Simulation summary

Within r2SCAN, NbMnRu2 intermetallic (No. 123) is found to have a lattice constant a of 4.301 Å, a lattice constant c of 3.179 Å, a density of 9.883 g/cm³ and a mean distance to the nearest neighbour of 2.674 Å.

tetragonal SiS2 (No. 122) was studied in G0W0+BSE, where its binding energy of the lowest direct exciton equals 0.352 eV, its energy of the lowest bright exciton equals 4.665 eV and its refractive index at 589 nm with excitons equals 2.318.